| compound | theory | surface energy [J/m²] |
|---|---|---|
| (10-11) kagome Fe$_3$Sn$_2$ surface | r²SCAN+rVV10 | 1.32 |